Computed values

crystal & symmetry & functional & site moments (Mn) [μB] & site moments (As) [μB] \\
\hline
tetragonal MnNi$_{7}$Bi$_{2}$As$_{2}$ & I4/mmm, #139 & r²SCAN & 3.64 & -0.03 \\